1. rock-salt MgO, Nb_Mg center, spin-3/2 center with net charge 0 and approximately cubic (Oh) symmetry: HSE06 total spin population on the Mg atoms 0.15 electrons, total spin population on the Nb atoms 2.20 electrons, total spin population on the O atoms 0.65 electrons